formula & symmetry & method & result \\
\hline
Al3 Ca4 Sn1 & Pmm2 & r2SCAN & avg. Bader charge (Ca) 1.35 e; avg. Bader charge (Al) -1.08 e; avg. Bader charge (Sn) -2.14 e \\
C$_{12}$H$_9$Br$_2$O$_4$P & Pc & r²SCAN+rVV10 & nearest-neighbour bond length d(H–O) 1.07 Å; nearest-neighbour bond length d(C–H) 1.08 Å; nearest-neighbour C–C distance 1.39 Å; nearest-neighbour bond length d(C–O) 1.39 Å; nearest-neighbour bond length d(P–O) 1.48 Å; nearest-neighbour bond length d(C–Br) 1.89 Å \\